Calculated properties

* amorphous mixed oxide of indium, gallium and zinc in the atomic proportions 10:1:1, O atom (bonded to 3 In and 1 Zn; 3.39 Å from the defect) at an O vacancy holding one H (charge +1; as H on metal; the missing O was bonded to 3 In; nearest metals In at 1.9 Å, In at 2.2 Å, In at 2.8 Å, In at 3.3 Å and In at 3.6 Å): HSE06 on r2SCAN geometries (remark: such values missed their lab check; a learned potential made the glass) ¹⁷O QCC (C_Q) 3.89 MHz